First-principles data

rutile SnO2 (P42/mnm), Pt on Sn's site by DFT (r2SCAN) (remark: this charge state isn't settled) -> Bader charge on Pt for defect charge state q = +2 1.96 e, Bader charge on Pt for defect charge state q = +1 1.89 e, Bader charge on Pt for defect charge state q = 0 1.71 e